DFT results

Crystal  Case  Functional  Remark  NQCC C_Q for Ga-71 [MHz]
amorphous indium gallium oxide with an atomic In:Ga ratio of 1:1  Ga atom (bonded to 4 O; 3.22 Å from the defect) at an O vacancy holding one H (charge -1; as H on metal; the missing O was bonded to 1 In and 2 Ga; nearest metals Ga at 1.6 Å, Ga at 1.6 Å, In at 2.3 Å, In at 3.4 Å and Ga at 3.6 Å)  HSE06 on r²SCAN geometries  such values missed their lab check; a learned potential made the glass; metals trap two of the electrons, and in HSE06 such forms are almost never as stable as charge +1  16.5